Calculations on Cd3BeSe4 in R3m with HSE06 yield a calculated smallest valence-to-conduction band gap at the same k-point of 1.790 eV, a directionally averaged hole effective mass (harmonic mean) of 0.316 m0, a G$_{H}$ of 16.98 GPa, an E$_{VRH}$ of 46.08 GPa, a stiffness matrix element C11 of 71.55 GPa and a stiffness matrix element C12 of 41.74 GPa. Calculations on the strontium gold oxide SrAuO$_{2}$ in C2/m, no. 12 ([010] axis strained uniaxially by -1%) with GW (G0W0 from LDA) yield a calculated smallest valence-to-conduction band gap at the same k-point of 3.238 eV.